1. gaseous W(NMe2)5: PBE0-D3(BJ) shortest W-N distance (centre to ligand) 1.958 Å, longest W-N distance (centre to ligand) 2.019 Å, intrinsic atomic orbital charge on the central W 1.49 e, Bader charge on the central W 2.45 e